First-principles data

the bcc Mo(110)/O (44.5 atoms/nm²)/bcc Mo(110) interface (listed from the bottom up, close-packed rows parallel) was studied in r2SCAN (remark: an idealized interface; a lower structure may exist), where its net Bader charge per unit area of the O equals -49.3 e/nm².